Calculated properties

Calculations on K3AuGe4 (Pmmn, No. 59) with HSE06 + spin-orbit coupling yield an intrinsic Seebeck coefficient at 600 K of 74 uV/K and an intrinsic Seebeck coefficient at 900 K of 90 uV/K.

Calculations on ScSbS3 (P2_1/m, No. 11) with HSE06 + spin-orbit coupling yield a Seebeck coefficient S of the undoped material in its most conductive direction at 600 K of -644 uV/K, a Seebeck coefficient S of the undoped material in its most conductive direction at 900 K of -410 uV/K, a 600 K undoped thermopower along the axis of second-highest σ of 700 uV/K, a 900 K undoped thermopower along the axis of second-highest σ of 485 uV/K, a zero-doping Seebeck coefficient at 600 K in the third most conductive principal direction of 950 uV/K and a zero-doping Seebeck coefficient at 900 K in the third most conductive principal direction of 680 uV/K.

Calculations on CsAg3Se2 (C2/m) with r2SCAN + spin-orbit coupling (remark: The undoped crystal's own electrons and holes change the coefficient by 10 μV/K or more up to 10¹⁸ per cm³ at 600 K and up to 10¹⁹ at 900 K, and the second set's often at heavier doping and lower temperature too. Those values, of which some even have their sign reversed, hang on the gap, and on giving electrons and holes the same relaxation time. r2SCAN usually makes a gap too narrow. HSE06 gives these bands a gap of 0.94 eV) yield a zero-doping Seebeck coefficient at 300 K in the third most conductive principal direction of -819 uV/K, a zero-doping Seebeck coefficient at 600 K in the third most conductive principal direction of -388 uV/K and a zero-doping Seebeck coefficient at 900 K in the third most conductive principal direction of -247 uV/K.

With r2SCAN + spin-orbit coupling, we obtain for Tc2P3 (C2/m) (remark: The undoped crystal's own electrons and holes change the coefficient by 10 μV/K or more up to 10²¹ per cm³ at 300 K, up to 10²¹ at 600 K and up to 10²¹ at 900 K, and the second set's often at heavier doping and lower temperature too. Those values hang on the overlap, and on giving electrons and holes the same relaxation time. r2SCAN can close a real gap. HSE06 gives these bands no gap) an intrinsic Seebeck coefficient at 300 K of 7 uV/K, an intrinsic Seebeck coefficient at 600 K of 8 uV/K and an intrinsic Seebeck coefficient at 900 K of 6 uV/K.

With HSE06 + spin-orbit coupling, we obtain for BaMgSi (Pnma, No. 62) an intrinsic Seebeck coefficient at 300 K of 202 uV/K, an intrinsic Seebeck coefficient at 600 K of 71 uV/K and an intrinsic Seebeck coefficient at 900 K of 30 uV/K.

Calculations on Nb3TeI7 (P3m1, No. 156) with r2SCAN + spin-orbit coupling (remark: The undoped crystal's own electrons and holes change the coefficient by 10 μV/K or more up to 10¹⁹ per cm³ at 600 K and up to 10²⁰ at 900 K, and the second set's often at heavier doping and lower temperature too. Those values, of which some even have their sign reversed, hang on the gap, and on giving electrons and holes the same relaxation time. r2SCAN usually makes a gap too narrow. HSE06 gives these bands a gap of 1.08 eV) yield an intrinsic Seebeck coefficient at 300 K of -412 uV/K, an intrinsic Seebeck coefficient at 600 K of -317 uV/K and an intrinsic Seebeck coefficient at 900 K of -236 uV/K.

Calculations on zinc-blende InSb (F-43m) with HSE06 + spin-orbit coupling yield an intrinsic Seebeck coefficient at 300 K of -164 uV/K, an intrinsic Seebeck coefficient at 600 K of -101 uV/K and an intrinsic Seebeck coefficient at 900 K of -88 uV/K.

With r2SCAN + spin-orbit coupling, we obtain for silver aluminum diselenide (P-4m2, No. 115) a thermoelectric power of the undoped crystal parallel to the a axis at 900 K of -528 uV/K and a thermopower S (undoped, c direction, 900 K) of -574 uV/K.